Within r2SCAN+rVV10, monoclinic Sn3S2Se4 (C2/m, no. 12) (C2/m order with 44% unlike pairs) (remark: doubtful: it includes the strain energy of another functional's geometry) is found to have a total energy with respect to the C2/m configuration with 56% unlike-atom pairs of -0.492 meV/atom.